GeSiC2 (P-6m2), at 3 GPa; r2SCAN+D3(BJ); wavenumber of the lowest-lying optical phonon at the Brillouin zone centre (negative if imaginary): 46.37 cm-1; mean phonon thermal conductivity κph at a temperature of 300 K: 55.13 W/(m·K); κph(300 K) perpendicular to the c axis: 79.98 W/(m·K); c-axis κ_lat at 300 K: 5.446 W/(m·K); directionally averaged lattice thermal conductivity at 300 K without isotope scattering: 58.23 W/(m·K)